First-principles data

TiHf₂Hg (space group P4/mmm, no. 123) by r2SCAN+SOC -> mean Fermi velocity 2.540 10⁵ m/s
RbCoSe2 (space group I-4m2) by OFR2 (remark: doubtful) -> mean Fermi velocity 3.126 10⁵ m/s